DFT results

4H-SiC, Be incorporated on the Si sublattice (Be_{Si}), 4H polytype, charge -1, spin 1/2, on the hexagonal site of Si, about Cs symmetry, nucleus: Si with 4 C at 1.86 to 1.90 Å, 1.86 Å from the atom with the most spin | HSE06 hybrid DFT (remark: the isotropic part lacks core polarization) | smallest-magnitude principal value of the ²⁹Si hyperfine tensor: 24.7 MHz | ²⁹Si A-tensor principal component of second-largest magnitude: 24.8 MHz | largest-magnitude principal component of A(²⁹Si): 26.5 MHz
diamond cubic Si [Fd-3m], Au on Si's site next to interstitial Na, charge -1, spin 1/2, about C1 symmetry, nucleus: Si with 4 Si at 2.33 to 2.36 Å, 5.94 Å from the atom with the most spin | HSE06 hybrid DFT (remark: the isotropic part lacks core polarization) | smallest-magnitude principal value of the ²⁹Si hyperfine tensor: -18.7 MHz | ²⁹Si A-tensor principal component of second-largest magnitude: -19.3 MHz | largest-magnitude principal component of A(²⁹Si): -29.7 MHz
zinc blende Si0.5Ge0.5 [F-43m], Ag incorporated on the Si sublattice (Ag_{Si}), an ordered alloy, charge -2, spin 1/2, about C1 symmetry, nucleus: Si with 4 Ge at 2.40 to 2.41 Å, 6.01 Å from the atom with the most spin | HSE06 hybrid DFT (remark: the isotropic part lacks core polarization) | smallest-magnitude principal value of the ²⁹Si hyperfine tensor: -21.1 MHz | ²⁹Si A-tensor principal component of second-largest magnitude: -22.4 MHz | largest-magnitude principal component of A(²⁹Si): -34.0 MHz
quartz (SiO2) [P3221], Al–Hf defect pair (Al_{Si}–Hf_{Si}), charge 0, spin 1/2, about C1 symmetry, nucleus: Si with 4 O at 1.60 to 1.62 Å, 4.75 Å from the atom with the most spin | HSE06 hybrid DFT (remark: HSE06, which gave the structure, may spread the hole too far; the isotropic part lacks core polarization) | smallest-magnitude principal value of the ²⁹Si hyperfine tensor: 0.35 MHz | ²⁹Si A-tensor principal component of second-largest magnitude: 0.71 MHz | largest-magnitude principal component of A(²⁹Si): 0.75 MHz
HfSiO4 [I41/amd], Y on Hf's site next to Y on Hf's site, charge 0, spin 1, about C2h symmetry, nucleus: Si with 4 O at 1.59 to 1.68 Å, 1.68 Å from the atom with the most spin, mean of 2 alike | HSE06 hybrid DFT (remark: the isotropic part lacks core polarization) | smallest-magnitude principal value of the ²⁹Si hyperfine tensor: 13.3 MHz | ²⁹Si A-tensor principal component of second-largest magnitude: 14.6 MHz | largest-magnitude principal component of A(²⁹Si): 15.6 MHz
diamond (C), Mg–Si defect pair (Mg_{C}–Si_{C}), charge +1, spin 1/2, about Cs symmetry, nucleus: Si with 3 C at 1.82 Å and 1 Mg at 2.23 Å, part of the defect, 2.38 Å from the atom with the most spin | HSE06 hybrid DFT (remark: probably depends on the cell's size; the isotropic part lacks core polarization) | smallest-magnitude principal value of the ²⁹Si hyperfine tensor: 45.0 MHz | ²⁹Si A-tensor principal component of second-largest magnitude: 45.4 MHz | largest-magnitude principal component of A(²⁹Si): 51.8 MHz
sinoite (Si2N2O), Mn incorporated on the Si sublattice (Mn_{Si}), charge -2, spin 5/2, about C1 symmetry, nucleus: Si with 1 O at 1.64 Å and 3 N at 1.64 to 1.75 Å, 3.21 Å from the atom with the most spin | HSE06 hybrid DFT (remark: the isotropic part lacks core polarization) | smallest-magnitude principal value of the ²⁹Si hyperfine tensor: -2.80 MHz | ²⁹Si A-tensor principal component of second-largest magnitude: -3.04 MHz | largest-magnitude principal component of A(²⁹Si): -4.24 MHz
β-Si3N4 [P63/m], O on N's site next to Si on N's site, charge -1, spin 1/2, on the N site with 3 Si at a mean 1.74 Å and the N site with 3 Si at a mean 1.74 Å, about C1 symmetry, nucleus: Si with 3 N at 1.74 to 1.78 Å and 1 Si at 2.19 Å, 4.72 Å from the atom with the most spin | HSE06 hybrid DFT (remark: the isotropic part lacks core polarization) | smallest-magnitude principal value of the ²⁹Si hyperfine tensor: -227 MHz | ²⁹Si A-tensor principal component of second-largest magnitude: -229 MHz | largest-magnitude principal component of A(²⁹Si): -276 MHz